First-principles data

* FeGaN2 (Pna21, #33): r2SCAN with the gap of HSE06, with independent particles film's extinction coefficient k at 193 nm 1.51, film's refractive index n at 193 nm 2.04
* Mg2Sn(CN2)N2 (P-3m1, #164): r2SCAN volume 10.9 Å³ per atom
* HfZrCl8 (P2): r2SCAN+rVV10 largest acousto-optic figure of merit for longitudinal sound 109.77 10⁻¹⁵ s³/kg, largest Brillouin figure n⁷p²/ρv 955 10⁻⁹ m² s/kg, change of the mean refractive index with pressure 71.66 10⁻³ per GPa, largest stress-optic coefficient 32.71 per TPa
* NbCoB4 (Cmmm, #65): PBEsol shear modulus 158 GPa, Young's modulus 402 GPa
* Ca5Fe2N4 (P4/ncc, #130): HSE06 calculated least direct gap 1.08 eV
* HfTa2ReOsB2 (Amm2, #38): r2SCAN volume 13.4 Å³ per atom
* praseodymium borate (P-1, #2): fully quasi-harmonic phonons in HSE06 (with r2SCAN's k-mesh correction) mean linear thermal expansion at 300 K in the full quasi-harmonic approximation by HSE06 8.9 10⁻⁶/K
* ThOs4Sb12 (Im-3), temperature: 300: r2SCAN lattice thermal conductivity along c at 300 K by the Boltzmann equation in r2SCAN 0.87 W/(m K)
* Be2TaBO6 (Ibam, #72): r2SCAN shear modulus 113 GPa, Young's modulus 281 GPa
* KLiSn2Te3 (P63mc, #186): HSEsol volume 31.2 Å³ per atom
* Tl2BiInS4 (C2/m, #12): HSE06 calculated least direct gap 1.57 eV
* NaInTe2 (R-3m, #166): r2SCAN net magnetic moment 0.00 μB per atom
* Be2AlCN (R3m, #160): r2SCAN bulk modulus 201 GPa
* HfSnO4 (Cmmm): r2SCAN shear modulus 104 GPa, Young's modulus 268 GPa
* Hf3Co2Cu2Sb4 (P-4m2), temperature: 300, bands: hse06, carriers: electrons, doping: 19: strained cells' stresses (r2SCAN) longitudinal modulus, as AMSET was given it 207 GPa
* PtHfO4 (P2/c, #13): r2SCAN bulk modulus 223 GPa